Computed values

SnCd2Te3 (space group I4/mmm), (100) surface, 6.6 Å film; DFT-PBE; workfunction: 4.57 eV
WGe2 (001) surface (space group I4/mmm), film thickness 16.6 Å; revPBE; workfunction: 4.38 eV